DFT results

Task: estimate the ωB97M-V/SMD//B3LYP-D4 with no outer waters result for the water-solvated [Al(C3H2O4)(OH)(H2O)3] complex (octahedral, singlet, ligand bound by 2 carboxyl O; ligand, in any protonation state: malonate).
Answer: Wiberg bond order of the Al–O(carboxyl) bond 0.43, WBI(Al–OH) 0.57, smallest Al–O(water) Wiberg bond index (WBI) 0.31 and largest Al–O(water) Wiberg bond index 0.32

Task: estimate the ωB97M-V/SMD//B3LYP-D4 with no outer waters result for the aqueous [Al(C3H7NO2)(OH)(H2O)4]²⁺ ion (octahedral, singlet, ligand bound by 1 carboxyl O, protonated at amine N; ligand, in any protonation state: L-alaninate).
Answer: Wiberg bond order of the Al–O(carboxyl) bond 0.40, WBI(Al–OH) 0.59, smallest Al–O(water) Wiberg bond index (WBI) 0.33 and largest Al–O(water) Wiberg bond index 0.35